Task: estimate the r²SCAN+rVV10 result for triethylaluminium adsorbed on clean Mo(110) (simulation cell cross-section 1.12 nm²).
Answer: shortest distance from the molecule's Al to the surface's Mo 2.69 Å